We ran DFT-PBEsol on Ru$_{2}$ThGe$_{2}$ [I4/mmm, #139] and found that its volume per atom is 17.8 Å^3/atom. We ran SevenNet-l3i5 (machine-learned potential) on ordered Na$_{0.5}$Li$_{0.5}$NbO$_{3}$ [R3, #146] and found that its volume per atom is 12.5 Å^3/atom. We ran rev-vdW-DF2 on MgGeSi2O6 [R3] and found that its volume per atom is 11.7 Å^3/atom. We ran PET-MAD-S 1.6 (machine-learned potential) on Sn$_{2}$V$_{5}$Nb [P$\bar{4}$m2, #115] and found that its volume per atom is 15.6 Å^3/atom. We ran PET-OMat-S (machine-learned potential) on AlCo$_{2}$Ta [P4/mmm, #123] and found that its volume per atom is 12.9 Å^3/atom. When AlIn$_{2}$NSb$_{2}$ [I$\bar{4}$m2, #119] is calculated with PET-OMAD-S (machine-learned potential), the volume per atom is 25.2 Å^3/atom. We ran DFT (r2SCAN) on ordered Ba$_{0.5}$Sr$_{0.25}$Ca$_{0.25}$NbO$_{3}$ [I4/mmm, #139] and found that its volume per atom is 13.4 Å^3/atom. We ran DFT-PBEsol on NiCo$_{2}$Fe$_{3}$ [P4/mmm, #123] and found that its volume per atom is 11.1 Å^3/atom.